At the r²SCAN level, Na4UO5 (space group I4/m) (+1.5% uniaxial strain along [001]) (remark: without LO-TO splitting) shows an ω_max(Γ) of 678 cm^-1.